Simulation summary

r²SCAN+rVV10 with HSE06 band edges gives a Mg_La center in LaPS4 [I4_1/acd] (Wyck. 8a, frac. coords. 0 0.25 0.38, most defect-favoring growth limit) a formation energy with Fermi level at valence band top (charge +1) of 1.11 eV, a formation energy with Fermi level at valence band top (charge 0) of 1.48 eV and a formation energy with Fermi level at valence band top (charge -1) of 2.49 eV.

r²SCAN with HSE06 band edges gives N on Si's site in β-Si3N4 [P63/m] (in the growth that favours it most) a formation energy with Fermi level at valence band top (charge +1) of 8.77 eV, a formation energy with Fermi level at valence band top (charge 0) of 9.88 eV, a formation energy with Fermi level at valence band top (charge -1) of 12.38 eV, a formation energy with Fermi level at valence band top (charge -2) of 15.21 eV and a formation energy with Fermi level at valence band top (charge -3) of 19.14 eV.